DFT results

HSE run on interstitial O near the interface of amorphous ZrO2 on amorphous Al2O3, 4.3 Å into the amorphous ZrO2 from interface 1, bonded to 1 O + 2 Zr at charge +2, bonded to 3 Zr at charge -2 (remark: one site in one model; a metastable level; its depth differs with its charge; this method missed its lab check; includes rebonding) finished: unrelaxed trap level (+1 → 0, initial-state geometry) above the valence band top of amorphous ZrO2 = 3.04 eV, Franck-Condon shift in the final state of the +1 → 0 charge transition = 2.02 eV, 1D configuration coordinate offset ΔQ, charge states +1/0 = 15.6 amu^½ Å